Computed values

Calculations on SrIn2P2 (No. 166) with r2SCAN and r2SCAN+rVV10 yield a total (electronic + ionic) dielectric constant of 16. Calculations on LaIrP (No. 109) with PBEsol with spin–orbit coupling yield a Tc with μ* = 0.10 of 8.5 K and a Tc with μ* = 0.16 of 5.4 K. Calculations on ScSi4B18C (No. 12) with r2SCAN meta-GGA (remark: without LO-TO splitting) yield a highest optical phonon frequency at Γ of 1125 cm⁻¹. With r2SCAN meta-GGA, we obtain for LiYS2 (No. 166) a strongest IR peak position of 198 cm⁻¹, an intensity of the strongest infrared line of 1482 km/mol, an infrared intensity sum of 2337 km/mol and a max. polar LO freq. of 361 cm⁻¹. Measurements on Mg3Sb2 (P-3m1) find a thermal conductivity of 1.4 W/(m K) (300 K, lattice part, undoped p-type, approximate). With r2SCAN+rVV10, we obtain for magnesium antimonide (No. 164) (temp. 300 K) a lattice thermal conductivity κL of 1.6 W m-1 K-1, a monoisotopic lattice thermal conductivity of 1.6 W m-1 K-1, a κ_lat (grain size 100 nm) of 1.3 W m-1 K-1, a phononic thermal diffusivity of 1.0 mm²/s, an isochoric heat capacity Cv of 1.51 MJ/(m³ K) and a heat-capacity-weighted anharmonic phonon linewidth as a percentage of frequency of 6.0. Calculations on Ba2Sr(BO3)2 (C2/m) (at 300 K) with r2SCAN meta-GGA yield an a-axis κph within one 100 nm crystallite of 1.9 W m-1 K-1, a b-axis lattice thermal conductivity of a single 100 nm grain of 1.4 W m-1 K-1 and a κL along c in a single 100 nm grain of 1.3 W m-1 K-1. With r2SCAN+rVV10 and r2SCAN, we obtain for C12H6N2O4Pb (Pmn21) a frequency of the strongest Raman-active phonon of 1317 cm⁻¹, a % of total integrated Raman intensity in the dominant peak of 17, a Raman efficiency (strongest line) of 880 ×10⁻⁹ per cm per sr, a total Raman scattering efficiency S of 5300 ×10⁻⁹ per cm per sr and a mean ε∞ of 3.71. With HSE06 with spin–orbit coupling, we obtain for holes in CdCl2 (R-3m) a maximum power factor divided by relaxation time at room temperature of 62 ×10¹⁰ W/(m K² s), a maximum power factor divided by relaxation time at 600 K of 94 ×10¹⁰ W/(m K² s) and a maximum power factor divided by relaxation time at 900 K of 100 ×10¹⁰ W/(m K² s).